{"compound": "In2MoO6", "space_group": "P42/mnm, no. 136", "method": "r²SCAN", "average Bader charge of In [e]": 2.04, "average Bader charge of Mo [e]": 2.94, "average Bader charge of O [e]": -1.17}
{"compound": "CaMg2BiAs", "space_group": "P3m1", "method": "r²SCAN+rVV10", "average Bader charge of Ca [e]": 1.44, "average Bader charge of Mg [e]": 1.56, "average Bader charge of Bi [e]": -2.23, "average Bader charge of As [e]": -2.34}
{"compound": "ordered In0.75Ga0.25", "space_group": "Cmcm, no. 63", "method": "r²SCAN", "average Bader charge of In [e]": 0.07, "average Bader charge of Ga [e]": -0.22}
{"compound": "Y2AgGa3", "space_group": "P3m1, no. 156", "method": "r²SCAN", "average Bader charge of Y [e]": 1.62, "average Bader charge of Ag [e]": -1.05, "average Bader charge of Ga [e]": -0.73}
{"compound": "Ta5Ga2Al", "space_group": "I4/mcm, no. 140", "method": "r²SCAN", "average Bader charge of Ta [e]": 0.44, "average Bader charge of Ga [e]": -0.98}
{"compound": "K2LaPuO6", "space_group": "Fm-3m, no. 225", "method": "r²SCAN+U", "average Bader charge of K [e]": 0.87, "average Bader charge of La [e]": 2.17, "average Bader charge of Pu [e]": 2.77, "average Bader charge of O [e]": -1.11}
{"compound": "W2PdPt3", "space_group": "Pmm2, no. 25", "method": "r²SCAN", "average Bader charge of W [e]": 1.12, "average Bader charge of Pd [e]": -0.32, "average Bader charge of Pt [e]": -0.64}
{"compound": "Cs2K3TlI6", "space_group": "C2/m", "method": "r²SCAN+rVV10", "average Bader charge of Cs [e]": 0.80, "average Bader charge of K [e]": 0.83, "average Bader charge of Tl [e]": 0.62, "average Bader charge of I [e]": -0.79}
{"compound": "La2Ni3RuSb4", "space_group": "P-4m2", "method": "r²SCAN", "average Bader charge of La [e]": 1.54, "average Bader charge of Ni [e]": -0.39, "average Bader charge of Ru [e]": -0.69, "average Bader charge of Sb [e]": -0.31}
{"compound": "TiV6Mo2", "space_group": "C2/m, no. 12", "method": "r²SCAN", "average Bader charge of Ti [e]": 0.98, "average Bader charge of V [e]": 0.21, "average Bader charge of Mo [e]": -1.13}
{"compound": "Sr3Ga2Sb4", "space_group": "C2/c, no. 15", "method": "r²SCAN+rVV10", "average Bader charge of Sr [e]": 1.42, "average Bader charge of Ga [e]": 0.33, "average Bader charge of Sb [e]": -1.23}
{"compound": "Sr2Ca4Bi3F2", "space_group": "I4/mmm, no. 139", "method": "r²SCAN+rVV10", "average Bader charge of Sr [e]": 1.39, "average Bader charge of Ca [e]": 1.38, "average Bader charge of Bi [e]": -2.14, "average Bader charge of F [e]": -0.93}
{"compound": "TaNi7Pt4", "space_group": "P-1", "method": "r²SCAN", "average Bader charge of Ta [e]": 1.57, "average Bader charge of Ni [e]": 0.14, "average Bader charge of Pt [e]": -0.63}
{"compound": "LaPd2Sn3", "space_group": "Pbcm, no. 57", "method": "r²SCAN", "average Bader charge of La [e]": 1.54, "average Bader charge of Pd [e]": -0.90, "average Bader charge of Sn [e]": 0.09}
{"compound": "ordered KTe0.5S1.5", "space_group": "P21/c, no. 14", "method": "r²SCAN+rVV10", "average Bader charge of K [e]": 0.82, "average Bader charge of Te [e]": 1.19, "average Bader charge of S [e]": -0.94}
{"compound": "CsIOF4", "space_group": "Pnma, no. 62", "method": "r²SCAN", "average Bader charge of Cs [e]": 0.95, "average Bader charge of I [e]": 2.97, "average Bader charge of O [e]": -1.09, "average Bader charge of F [e]": -0.71}
{"compound": "BaCaLaSbO6", "space_group": "P-1, no. 2", "method": "r²SCAN", "average Bader charge of Ba [e]": 1.57, "average Bader charge of Ca [e]": 1.62, "average Bader charge of La [e]": 2.12, "average Bader charge of Sb [e]": 3.02, "average Bader charge of O [e]": -1.39}
{"compound": "LiHgGaF6", "space_group": "P-31c", "method": "r²SCAN", "average Bader charge of Li [e]": 0.92, "average Bader charge of Hg [e]": 1.41, "average Bader charge of Ga [e]": 2.20, "average Bader charge of F [e]": -0.75}
{"compound": "CsAu2AsSe4", "space_group": "I222", "method": "r²SCAN+rVV10", "average Bader charge of Cs [e]": 0.81, "average Bader charge of Au [e]": -0.01, "average Bader charge of As [e]": 0.64, "average Bader charge of Se [e]": -0.35}
{"compound": "Sc2Hf3Zn2", "space_group": "R3m, no. 160", "method": "r²SCAN", "average Bader charge of Sc [e]": 1.41, "average Bader charge of Hf [e]": -0.06, "average Bader charge of Zn [e]": -1.33}
{"compound": "Y2PtIn3", "space_group": "Pmm2", "method": "r²SCAN", "average Bader charge of Y [e]": 1.66, "average Bader charge of Pt [e]": -1.66, "average Bader charge of In [e]": -0.55}
{"compound": "Li8Sb2Se", "space_group": "Immm, no. 71", "method": "r²SCAN", "average Bader charge of Li [e]": 0.87, "average Bader charge of Sb [e]": -2.54, "average Bader charge of Se [e]": -1.85}
{"compound": "MnFeAlB2", "space_group": "Amm2, no. 38", "method": "r²SCAN", "average Bader charge of Mn [e]": 0.11, "average Bader charge of Fe [e]": -0.10, "average Bader charge of Al [e]": 1.74, "average Bader charge of B [e]": -0.87}
{"compound": "ZnHfF6", "space_group": "R-3", "method": "r²SCAN", "average Bader charge of Zn [e]": 1.57, "average Bader charge of Hf [e]": 2.94, "average Bader charge of F [e]": -0.75}
{"compound": "In2AsP", "space_group": "I-42d", "method": "r²SCAN+rVV10", "average Bader charge of In [e]": 0.90, "average Bader charge of As [e]": -0.85, "average Bader charge of P [e]": -0.95}
{"compound": "K3Ag2PdCl9", "space_group": "P-3m1, no. 164", "method": "r²SCAN+rVV10", "average Bader charge of K [e]": 0.90, "average Bader charge of Ag [e]": 0.77, "average Bader charge of Pd [e]": 0.89, "average Bader charge of Cl [e]": -0.57}
{"compound": "YAuGa3", "space_group": "I-4m2", "method": "r²SCAN", "average Bader charge of Y [e]": 1.69, "average Bader charge of Au [e]": -1.14, "average Bader charge of Ga [e]": -0.18}
{"compound": "CoGa", "space_group": "C2/m, no. 12", "method": "r²SCAN", "average Bader charge of Co [e]": -0.27, "average Bader charge of Ga [e]": 0.27}
{"compound": "Pu2Cl3F", "space_group": "C2/m", "method": "r²SCAN+U", "average Bader charge of Pu [e]": 1.58, "average Bader charge of Cl [e]": -0.77, "average Bader charge of F [e]": -0.85}
{"compound": "Ti7VN8", "space_group": "Fm-3m, no. 225", "method": "r²SCAN", "average Bader charge of Ti [e]": 1.85, "average Bader charge of V [e]": 1.57, "average Bader charge of N [e]": -1.82}
{"compound": "Zr2IrPt5", "space_group": "Pbam", "method": "r²SCAN", "average Bader charge of Zr [e]": 1.94, "average Bader charge of Ir [e]": -0.60, "average Bader charge of Pt [e]": -0.66}
{"compound": "C6H2Cl2INO2", "space_group": "Pnma", "method": "r²SCAN+rVV10", "average Bader charge of C [e]": 0.07, "average Bader charge of H [e]": 0.13, "average Bader charge of O [e]": -0.46, "average Bader charge of N [e]": 0.41, "average Bader charge of I [e]": 0.26, "average Bader charge of Cl [e]": -0.21}